Calculated properties

Task: estimate the DFT-r2SCAN result for Sr2Pt [Pnnm].
Answer: nearest neighbours (Sr–Pt) 3.02 Å

Q: What does DFT-r2SCAN give for V3Cr3Si2 [R32]?
A: The permittivity at 633 nm (ε1) is 0.43 and the permittivity at 633 nm (ε2) is 39.

Q: What does DFT-r2SCAN give for Zr6InGa [P4/mmm]?
A: The interband ε2 (3 eV) is 15 and the interband ε2 (5 eV) is 5.6.

Q: What does r2SCAN+rVV10 give for C13H13NO2 [Cc]?
A: The volume is 8 Å³/atom.

Q: What does DFT-r2SCAN give for La3MgIn3 [C2/m]?
A: The field gradient Vzz (Mg) is -0.78 ×10²¹ V/m², the field gradient's asymmetry (Mg) is 0.61, the quadrupole coupling size (Mg) is 3.75 MHz and the highest NQR line (Mg) is 1.06 MHz.

Q: What does r2SCAN+U shifted to the HSE06 gap give for defect pyrochlore CsFe2F6 [Pnma]?
A: The refractive index at 589 nm (along a) is 1.59, the refractive index at 589 nm (along b) is 1.58 and the refractive index at 589 nm (along c) is 1.62.

Task: estimate the DFT-r2SCAN result for La2AuZnSi2 [P-6m2].
Answer: energy of formation -0.8 eV/atom

Q: What does DFT-r2SCAN give for Y2NiIr [P21/m]?
A: The plasma frequency is 3.47 eV, the rms Fermi velocity is 4.43 ×10⁵ m/s, the resistivity times mean free path is 19.2 ×10⁻¹⁶ Ω m², the lowest plasma frequency is 2.75 eV, the highest plasma frequency is 3.78 eV and the resistivity times mean free path along best axis is 16.2 ×10⁻¹⁶ Ω m².

Task: estimate the r2SCAN+U result for Fe3Nb(PO4)6 [R3].
Answer: log moment slope with log volume 0.39 and hydrostatic bulk modulus 36.0 GPa

Q: What does DFT-r2SCAN give for LaTa3O9 [P21/m]?
A: The electrons per atom (filled shells, La 5d) is 1.0, the band centre from the valence band top (filled shells, La 5d) is -2.76 eV, the electrons per atom (filled shells, La 4f) is 0.2, the band centre from the valence band top (filled shells, La 4f) is -1.74 eV, the electrons per atom (filled shells, Ta 5d) is 2.3 and the band centre from the valence band top (filled shells, Ta 5d) is -3.49 eV.

Task: estimate the r2SCAN+U result for CuZn2WO6 [P1].
Answer: mean Bader charge (Cu) 1.26 e, mean Bader charge (Zn) 1.38 e, mean Bader charge (W) 3.20 e and mean Bader charge (O) -1.20 e

Task: estimate the DFT-r2SCAN result for PtSnF6 [C2/m].
Answer: r2SCAN gap without the coupling 1.97 eV